Q: What does HSE06+D3(BJ) give for Hf2 Se8 Ti1 Zr1 [P2/m]?
A: The calculated widest band gap in the vicinity of the Fermi level is 0.721 eV and the calculated energy separation between the highest filled and lowest empty states is 0.721 eV.

Task: estimate the DFT (r2SCAN) result for the Ta_{Ru}^× defect in Pt1 Ru2 Ta1 [P4/mmm] (32-atom supercell, referenced to the pure elements).
Answer: formation energy 0.15 eV

Task: estimate the hybrid DFT (HSE06) result for the (010) surface plane of CoPSe (cobalt phosphoselenide) [Pca21] (11.1 Å thick film).
Answer: electron affinity χ 4.17 eV

Q: What does DFT (LDA) give for the v_{Zn}^× defect (6-fold site) in Ni1 O4 Zn2 [Imma] (28-site supercell)?
A: The density of electronic states g(E) within roughly 0.4 eV on either side of the Fermi level is 0.512 states/eV per atom.

Q: What does DFT (PBEsol) give for At6 Cs2 Po1(111) surface [Fm-3m] (13.8 Å thick film)?
A: The electron affinity χ is 4.47 eV.

Q: What does GAM give for Ce4TeSe3Cl4 [I4mm]?
A: The density of electronic states g(E) within roughly 0.4 eV on either side of the Fermi level is 2.269 states/eV per atom, the spin polarisation near the Fermi level is 98.94 % and the largest single-site spin moment (m_max) is 1.108 μB.

Task: estimate the TASK result for As substituting for Ga in hexagonal InGaO3 [P63/mmc] (1 in 6).
Answer: calculated widest band gap in the vicinity of the Fermi level 2.158 eV and calculated energy separation between the highest filled and lowest empty states 2.158 eV
In experiments on undoped InGaO3 (β-Ga2O3 type, C2/m), the band gap is 3.3 eV (approximate).

Task: estimate the DFT (PBEsol) result for the v_{S}^× defect (site 4 of 8) in Hf2 S8 Sn1 Ti1 [P3m1] (36-site supercell) (remark: doubtful: the moment doesn't fit the electron count, so bands are partly filled on this k-mesh).
Answer: total spin magnetic moment of the cell 1.805 μB and largest single-site spin moment (m_max) 0.686 μB